{"formula": "LiCa2IBr2ClF", "sg": "P2_1/m", "case": "(102)-oriented surface", "xc": "r2SCAN+rVV10", "remark": "perhaps lowered by a distortion", "surface energy per unit area [J m-2]": 0.2}
{"formula": "Ca9ReO9", "sg": "P4/nmm", "xc": "PBEsol", "G-modulus [GPa]": 83, "Young's modulus of elasticity [GPa]": 203}
{"formula": "SrCu2SiSe4", "sg": "C2", "xc": "r2SCANh", "magnetic moment [μB per atom]": 0.0}
{"formula": "MgS2O3", "sg": "Pnma", "xc": "r2SCAN", "calculated density [g cm⁻³]": 2.63, "energy above the convex hull of competing phases [meV per atom]": 187, "cohesion energy [eV/atom]": 4.25}
{"formula": "antiperovskite La3InO", "sg": "Pm-3m", "case": "(100) surface", "xc": "r2SCAN", "remark": "on the La2O side of (100), next to In and La", "Ea(N2* dissociation, r2SCAN) [eV]": 1.18, "energy of the N2 dissociation transition state with the r2SCAN functional [eV]": -1.490}
{"formula": "TaW3", "sg": "Cmcm", "xc": "r2SCAN", "calculated density [g cm⁻³]": 18.65, "energy above the convex hull of competing phases [meV per atom]": 18, "cohesion energy [eV/atom]": 8.04, "N(EF) [per eV per atom]": 0.32}
{"formula": "Eu2Pd6Si", "sg": "R-3m", "case": "(0001)-oriented surface", "xc": "r2SCAN", "surface energy per unit area [J m-2]": 1.2}
{"formula": "In2TaNbO6", "sg": "Imm2", "xc": "r2SCAN", "average volume per atom [Å^3/atom]": 15}